Simulation summary

Compound & Space group & Case & Method & Remark & m_Os at the fault-plane nearest site [Bohr magnetons] & Magnetic moment of Os far from the fault [Bohr magnetons] \\
\hline
Ti & P6$_{3}$/mmc & Os replacing Ti at the peak of the γ-surface path for a 1/3[$\bar{1}$2$\bar{1}$0] displacement on (10$\bar{1}$0) & r²SCAN & this method probably overstates the magnetism & 0.00 & 0.00 \\